Simulation summary

Cu6 Ga6 Pu1 [Immm]; r2SCAN; ρ 9.23 g/cm^3; energy above the convex hull of competing phases -6 meV per atom; cohesion energy 3.61 eV atom⁻¹; DOS(E$_{F}$) 0.33 per eV per atom
T′-La2PdO4 [I4/mmm], (101) surface; r2SCAN; surface formation energy 1.0 J/m²
Al2 C3 N6 [R$\bar{3}$c]; HSE06; computed minimum direct energy gap 4.21 eV
Ag1 S2 Y1(0001) surface [R3m]; r2SCAN; surface formation energy 0.5 J/m²